{"compound": "rutile MoO2", "space_group": "P42/mnm", "method": "DFT-PBE", "DOS at the Fermi level [states/eV per atom]": 0.235, "spin polarisation near the Fermi level [%]": 85.18, "Voigt–Reuss–Hill shear modulus [GPa]": 94.19, "VRH-averaged elastic modulus E [GPa]": 249.0, "elastic stiffness c11 [GPa]": 276.3, "elastic stiffness c12 [GPa]": 207.0}
{"compound": "GeS₂SeSn₂Te₃", "space_group": "No. 156", "method": "r²SCAN+rVV10", "DOS at the Fermi level [states/eV per atom]": 0.391}
{"compound": "SiSn", "space_group": "P63/mmc", "method": "DFT-PBE", "DOS at the Fermi level [states/eV per atom]": 0.514, "average v_F [10⁵ m/s]": 9.691}
{"compound": "N₂NbZr", "space_group": "No. 156", "method": "DFT (LDA)", "DOS at the Fermi level [states/eV per atom]": 0.809, "average v_F [10⁵ m/s]": 2.702}
{"compound": "Fe3Cu4In", "space_group": "Pmmm", "method": "DFT (LDA)", "DOS at the Fermi level [states/eV per atom]": 0.907, "spin polarisation near the Fermi level [%]": -72.03, "highest spin magnetic moment among all atomic sites [μB]": 2.439}
{"compound": "Ge₂HfTi", "space_group": "No. 11", "method": "r²SCAN+SOC", "DOS at the Fermi level [states/eV per atom]": 0.166}
{"compound": "elemental iron", "space_group": "No. 225", "expt.": "Fe (bcc, Im-3m): Young's modulus = 211 GPa; Fe (α, Im-3m): shear modulus = 80 GPa (298 K)", "method": "DFT-PBEsol", "DOS at the Fermi level [states/eV per atom]": 1.664, "average v_F [10⁵ m/s]": 3.717, "spin polarisation near the Fermi level [%]": -11.01, "Voigt–Reuss–Hill shear modulus [GPa]": 188.6, "VRH-averaged elastic modulus E [GPa]": 467.1, "elastic stiffness c11 [GPa]": 451.8}
{"compound": "CoMgTe₂", "space_group": "No. 115", "method": "DFT-PBE", "remark": "not the ground state", "DOS at the Fermi level [states/eV per atom]": 0.965, "average v_F [10⁵ m/s]": 2.857}
{"compound": "disilver oxide", "space_group": "No. 164", "system": "in the unit cell of Ag₂F", "method": "DFT-r2SCAN", "DOS at the Fermi level [states/eV per atom]": 1.039, "average v_F [10⁵ m/s]": 2.082}
{"compound": "rock-salt zirconium(IV) carbide", "method": "DFT-PBE", "DOS at the Fermi level [states/eV per atom]": 0.153, "average v_F [10⁵ m/s]": 5.398}
{"compound": "AgAu₇", "space_group": "No. 47", "system": "+0.75% strain applied along the [001] axis", "method": "DFT-r2SCAN", "DOS at the Fermi level [states/eV per atom]": 0.275}
{"compound": "AgHgPd₂", "space_group": "No. 12", "system": "+2% (010) biaxial strain, out-of-plane dimension fixed", "method": "DFT-PBE", "DOS at the Fermi level [states/eV per atom]": 0.512, "E(ε) − E(0) [meV/atom]": 11.16, "avg. in-plane stress (+ = tension) [GPa]": 4.862}
{"compound": "AlLa₂O₆Ru", "space_group": "No. 123", "method": "DFT-PBE", "DOS at the Fermi level [states/eV per atom]": 0.366}
{"compound": "Ba2HfNbO6", "space_group": "P4/mmm", "method": "DFT-PBEsol", "DOS at the Fermi level [states/eV per atom]": 0.235}
{"compound": "C₂NbSi", "space_group": "No. 186", "method": "DFT-r2SCAN", "DOS at the Fermi level [states/eV per atom]": 0.393, "Voigt–Reuss–Hill shear modulus [GPa]": 102.1, "VRH-averaged elastic modulus E [GPa]": 261.9, "elastic stiffness c11 [GPa]": 383.4, "elastic stiffness c12 [GPa]": 116.1, "elastic stiffness c13 [GPa]": 118.3}
{"compound": "CdCu3O4", "space_group": "Pm", "method": "DFT-PBE", "DOS at the Fermi level [states/eV per atom]": 0.603}
{"compound": "Mo₂NbTi", "space_group": "No. 225", "method": "DFT-r2SCAN", "DOS at the Fermi level [states/eV per atom]": 1.146, "average v_F [10⁵ m/s]": 4.957, "Voigt–Reuss–Hill shear modulus [GPa]": 36.42, "VRH-averaged elastic modulus E [GPa]": 103.0, "elastic stiffness c11 [GPa]": 292.6, "elastic stiffness c12 [GPa]": 154.4}
{"compound": "HfNbO₆Pb₂", "space_group": "No. 99", "system": "pressure: 9 GPa", "method": "revPBE", "DOS at the Fermi level [states/eV per atom]": 0.453}
{"compound": "tungsten mononitride", "space_group": "No. 194", "method": "optB88-vdW", "DOS at the Fermi level [states/eV per atom]": 0.310}
{"compound": "MnBN2", "space_group": "P-6m2", "method": "r²SCAN+rVV10", "DOS at the Fermi level [states/eV per atom]": 0.164, "average v_F [10⁵ m/s]": 0.820}
{"compound": "AuSmSn", "space_group": "No. 186", "method": "DFT-PBEsol", "DOS at the Fermi level [states/eV per atom]": 4.164, "spin polarisation near the Fermi level [%]": 87.15, "highest spin magnetic moment among all atomic sites [μB]": 5.378}
{"compound": "HfCl3", "space_group": "P63/mcm", "method": "DFT (LDA)", "remark": "doubtful: the k-mesh, or the interpolation on it, may be too coarse", "DOS at the Fermi level [states/eV per atom]": 0.363}
{"compound": "ZrTiSi4", "space_group": "Amm2", "method": "DFT-PBE", "DOS at the Fermi level [states/eV per atom]": 0.205}
{"compound": "MoW₃", "space_group": "No. 225", "method": "DFT-PBEsol", "remark": "doubtful: the k-mesh, or the interpolation on it, may be too coarse", "DOS at the Fermi level [states/eV per atom]": 0.525, "average v_F [10⁵ m/s]": 5.118}